Simulation summary

When NbWMo$_{3}$ in I4mm, #107 is calculated with r2SCAN meta-GGA, the unit-cell parameter a is 3.178 Å, the c lattice constant is 15.97 Å, the mass density is 11.62 g/cm^3, the mean nearest-neighbour (NN) spacing is 2.735 Å and the shortest nearest-neighbor distance is 2.722 Å.
When In$_{8}$PCAs$_{6}$ in Amm2, #38 (well-separated dopants) is calculated with r2SCAN meta-GGA, the unit-cell parameter a is 8.379 Å, the b is 8.385 Å, the c lattice constant is 23.93 Å and the minimum C–C separation is 7.401 Å.